Calculated properties

Sr2MgGa2 (C2/m) | r2SCAN meta-GGA | interband ε2 (3 eV): 9.7 | interband ε2 (5 eV): 4.4
Ti3TaNb4 (Immm) | r2SCAN meta-GGA | interband ε2 (0.5 eV): 125 | interband ε2 (0.75 eV): 60 | interband ε2 (1 eV): 40 | interband ε2 (1.25 eV): 29 | interband ε2 (1.5 eV): 20 | interband ε2 (2 eV): 15